Simulation summary

At the ωB97M-V/SMD//B3LYP-D4 level, HF attack on an Y(OH)F(H2O)-OY(OH)2(H2O) cluster representing Y2O3 with Y–O bond rupture in aqueous medium (1 M etchant, 3 more waters treated explicitly, bond from the metal to the incoming group forms first) (remark: this method missed its lab check; another path, with a much lower barrier, may be taken instead; the metal has fewer neighbors than in many solids, so may react far more easily than its film; the metal may hold too few waters; ωB97M-V's barriers on metals are below measured ones; forms with a further bridge, which can be much lower, were left out) shows a gas-phase electronic contribution to the activation free energy at 25 °C of 49.9 kJ/mol, a continuum solvation term of the activation Gibbs energy ΔG‡ at 25 °C of -0.7 kJ/mol, a ZPE contribution to ΔG‡ at 25 °C of -4.2 kJ/mol, a thermal enthalpy part of the Gibbs energy barrier at 25 °C of -2.2 kJ/mol and a −TΔS‡ at 25 °C of 2.0 kJ/mol.
According to r2SCAN+rVV10, Y in place of Hf at the 180° domain wall on (010) in polar orthorhombic (Pca21) HfO2 (with the tetragonal pattern kept and the polar layers in register, charge -1, defect at (0, 0, 0) of the non-polar parent's cell, one defect per 53 Å² of wall, wall moving with oxygen staying in its cation tetrahedron) (remark: not checked against measurements; a well on the path isn't counted; uncorrected for its images' field, which can attract the wall) has a maximum cumulative energy rise as the domain wall passes the defect, easier direction of 0.436 eV and a maximum cumulative energy rise as the domain wall passes the defect, harder direction of 0.461 eV.
At the r2SCAN+rVV10 level, one H2 molecule in amorphous Si28B24N54C8H10 cell representing SiBCN with 8 at.% H (at one cell's bottleneck, in a ring of 3 Si, 4 B, 1 C and 6 N atoms, centred 1.54 Å from the nearest atom of the undisturbed glass, closest contact H to H 1.79 Å, at the transition state) (remark: the glass is a bond-switching model; for the intact gas, which may also react with the glass) shows a net Bader charge on the molecule of -0.01 e, a molecular bond length of 0.741 Å, a maximum displacement d_max of any glass atom of 0.24 Å and an E_strain (glass) of 0.11 eV.
At the r2SCAN+rVV10 level, the etch step *W + *F → WF(g) (the W is an adatom, and takes F from the terrace) on W(110) with 0.9×10¹⁴ F/cm² on its terrace (periodic surface cell, 1.13 nm² in area) (remark: not checked against measurements; a structure isn't fully relaxed) shows a surface reaction energy before product desorption of 0.09 eV.
At the r2SCAN+rVV10 level, the reaction Si-O + HF → Si-F + H-O of one molecule with one Si-O bond in amorphous SiOₓ with x = 1.5 (modelled as Si44O66) (at one 1.63 Å bond picked as typical, with the attacked Si bonded to 3 O and 1 Si, and the leaving O to 2 Si at an angle of 146° to the bond) (remark: barely checked against measurements; the glass is a bond-switching model; probably about 0.2 eV too low, to judge by coupled cluster on molecules) shows a transition-state energy relative to the gas-phase molecule and pristine glass of 1.05 eV and an activation energy relative to the molecule's lowest-energy state next to the bond of 1.48 eV.
At the PBE0-D3(BJ)//ωB97X-D3(BJ) level, the gas-phase dissociative electron attachment e⁻ + Ge(SH)2 → Ge(SH) + SH⁻ (remark: not checked against measurements) shows an Eth (thermochemical, 0 K) of 1.08 eV.
According to DFT-HSE06, O_i point defect near the SiO2-on-Si3N4 interface (on the a-SiO2 side, 1.9 Å from interface 1, bonds to Si: 2 at charge +2, 2 at charge -2) (remark: one site in one model; a metastable level; includes a wider rearrangement of the stack; the defect moves or rebonds away from this site; this method missed its lab check; includes rebonding) has a mass-weighted displacement ΔQ between charge states 0 and -1 of 17.7 amu^½ Å.
According to rev-vdW-DF2, cyclo-CH(Si)CHCHCHCH adsorbed on the Co/Si-terminated CoSi(100) surface has a q_Bader(ads) of -0.49 e, a ΔΦ_ads at an area of 1.17 nm² per adsorbate of -0.53 eV and a highest unscaled harmonic adsorbate frequency ω_max of 3092 1/cm.
At the LAK on r2SCAN geometries level, Ge-doped 3C-SiC (F-43m) with 3.12% of the Si sites substituted (1.5×10²¹ cm⁻³) (periodically repeated neutral dopants, lattice constants fixed at the undoped r2SCAN values, no SOC) (remark: not checked against measurements) shows a doped-to-undoped conduction band velocity ratio at the filling level for one electron per dopant, corrected for supercell band folding of 1, a Bloch character of the unfolded conduction band at the filling level for one electron per dopant atom of 99 %, a Ge character of the CB (at EF for 1 e⁻ per dopant) of 2.3 % and a replaced-atom character of the undoped conduction band at the energy corresponding to a filling of one electron per dopant of 2.3 %.
At the DFT-r2SCAN level, Al2Sc [Fd-3m] (remark: not checked against measurements) shows a Schottky defect formation energy per formula unit, non-interacting defects of 5.22 eV, an antisite defect pair formation energy in the dilute limit, without binding energy of 3.18 eV, a formation energy of an Al Frenkel pair (isolated vacancy and interstitial) of 5.56 eV and a formation energy of an Sc Frenkel pair (isolated vacancy and interstitial) of 7.43 eV.
According to scalar-relativistic CCSD(T), an isolated neutral P–Hf atom pair (lowest electronic state found, classical scattering, repulsive part of the potential, vs. center-of-mass energy) (remark: not checked against measurements; less sure, as one determinant describes the pair poorly) has a transport cross section at 100 eV of 3.99 Å², a transport cross section at 300 eV of 2.45 Å² and a transport cross section at 1000 eV of 1.27 Å².
At the DFT-HSE06 level, the polar Pca2₁ phase of HfO2 with 6.25 cat.% C (0 GPa, Hf30C2O64 quasirandom supercell, single configuration) (remark: not checked against measurements) shows a bulk modulus (Voigt–Reuss–Hill average) of 198 GPa and a G_VRH of 101 GPa.
According to r2SCAN+rVV10, initially pristine α-Al2O3(0001) with HCl adsorbed at 15.3 nm⁻² (periodic surface cell, 1.37 nm² in area) (remark: a rebuilt layer, which a real surface needn't reach; from a provisional projection) has an average Al-O back-bond ICOHP before surface modification (bonds that stay intact, surface Al that receives 1 added Cl) of -4.73 eV and a mean ICOHP of remaining aluminum–oxygen back bonds after the modification at surface Al attached to 1 added Cl of -5.60 eV.
According to r2SCAN ΔSCF, a Zn atom (neighbours O at 1.92, 1.96 and 1.98 Å; H at 1.74 Å; nearest metal Zn at 2.80 Å; 1.74 Å from the defect) at an O vacancy holding one H (charge +1; as H on metal; the missing O was bonded to 4 Zn; nearest metals Zn at 2.0 Å, Zn at 2.0 Å, Zn at 2.0 Å, Zn at 3.0 Å and Zn at 3.4 Å) in In-Ga-Zn oxide (amorphous, 1:1:4 metal atomic ratio) (remark: not checked against measurements; a learned potential made the glass; without the cell's charged background, about 0.2 eV higher per unit of positive charge) has a core-electron binding energy shift ΔCEBE of Zn 2p from the Zn mean in the defect-free film of 0.32 eV.
According to r2SCAN+rVV10, the reaction PH3(g) → PH2* + H* (dissociative adsorption) at the two atoms of one dimer (bare Si and bare Si) on clean silicon (001) 2×1 surface with one gallium atom in the nearest like top-layer site not bonded to the site (slab model with a 2.36 nm² lateral cell) has a TS distance between the P and Si atoms that become bonded of 2.28 Å, a TS distance between the H and Si atoms that become bonded of 2.08 Å, a transition-state interatomic distance of the P–H bond broken in the reaction of 1.56 Å and a lower bound on ν_imag at the transition state of 893 1/cm.
According to r2SCAN+rVV10, a Pca2_1 Hf0.5Zr0.5O2 (100) slab in vacuum (6 cation layers) (polar c axis, layer-by-layer Hf/Zr ordering, 4 adsorbed H2O per face per 26 Å² surface unit cell) (remark: not checked against measurements) has an effective coordination number in cation layer 1, counted from the positively polarized surface of 6.8, an effective coordination number in cation layer 2, counted from the positively polarized surface of 6.8, an effective coordination number in cation layer 3, counted from the positively polarized surface of 6.8, an effective coordination number in cation layer 4, counted from the positively polarized surface of 6.8, an effective coordination number in cation layer 5, counted from the positively polarized surface of 6.8 and an effective coordination number in cation layer 6, counted from the positively polarized surface of 6.8.
According to r2SCAN+rVV10, tetragonal (P42/nmc) HfO2 (clamped to the polar phase's (011) plane at -3% biaxial strain, in its own lowest orientation) (remark: this method missed its lab check; the tetragonal cell is distorted, and is tetragonal only on average) has an energy relative to the polar o-phase (Pca2_1) film of -38.8 meV per formula unit.
According to scalar-relativistic ωB97M-V, an isolated neutral Ar–Ag atom pair (lowest electronic state found, relative to the separated-atom limit) (remark: not checked against measurements) has an interaction energy ΔE_int at 1.2 Å of 53.75 eV, an interaction energy ΔE_int at 1.3 Å of 36.19 eV, an interaction energy ΔE_int at 1.4 Å of 24.37 eV, an interaction energy ΔE_int at 1.5 Å of 16.38 eV, an interaction energy ΔE_int at 1.6 Å of 10.99 eV and an interaction energy ΔE_int at 1.8 Å of 4.982 eV.
At the LC-ωPBE-D3(BJ)/SMD//B3LYP-D4 with no outer waters level, the aqueous conversion of [ReO3(OH)(H2O)] (distorted trigonal bipyramidal, singlet) to [ReO3(OH)] (tetrahedral, singlet) (reaction balanced with liquid water) (remark: not checked against measurements) shows a standard ΔG at 25 °C of -14.7 kJ/mol.
At the r2SCAN+rVV10 level, the 8-formula-unit anatase TiO2 cell containing 1 B_Ti and 1 F_O (lowest-energy configuration found, zero stress, space group P1, axes of the ideal anatase cell with a ≤ b) (remark: not checked against measurements; includes local shifts around the defects) shows a mean polar off-centring of titanium along the a axis of 0.007 Å, a mean polar displacement Δ_Ti along b of 0.012 Å and a site-averaged Ti polar displacement δc of 0.038 Å.
According to B2GP-PLYP-D3(BJ)//ωB97X-D3(BJ), the gas-phase ion-pair formation e⁻ + InMe2(CH2Ph) → InMe2⁺ + CH2Ph⁻ + e⁻ (remark: not checked against measurements) has an Eth (thermochemical, 0 K) of 7.21 eV.
At the r2SCAN on r2SCAN+rVV10 geometries level, a C atom (in C13H17HfO; bonded to 3 C and Hf; one of 2 alike) of reacted Hf(MeCp)2Me(OMe) (split into C13H17HfO (on Ru) and CH3 (on Ru)) on Ru(0001) (clean surface) (θ = 0.63 nm⁻²) (remark: other products may be lower) shows a Q_Bader of C (ground state) of -0.16 e, a Bader charge on C in the core-hole state, including the charge of the hole of -1.23 e, an adsorbate's uptake of Bader electrons in response to core ionisation (overstates the charge transfer) of 0.72 and a range of initial-state C 1s core-level shifts among like atoms (max − min) of 0.07 eV.
At the r2SCAN + T-matrix and Boltzmann transport level, a lithium atom occupying a silicon lattice site (LiSi) in 4H-carborundum (polytype 4H, quasicubic silicon site, charge-neutral with 3 unpaired electrons, 1×10^20 defects per cm³, RTA solution at 300 K) (remark: this method missed its lab check; leaves out scattering by the defect's spin or reorientation; the change in the bonds probably reaches beyond the atoms calculated) shows a 50% accumulation frequency of the lattice thermal conductivity of 2.6 THz and a phonon MFP Λ at κ_cum/κL = 50% of 1400 nm.
According to PBEsol on rescaled r2SCAN geometries (VASP), P on Ge's site at the intrinsic stacking fault on (111) in Ge [Fd-3m] (charge +1, relative to its site in the bulk) (remark: not checked against measurements) has a site energy at 0.4 Å from the fault center (hexagonal stacking) of -0.029 eV and a site energy at 2.9 Å from the fault center (hexagonal stacking) of -0.006 eV.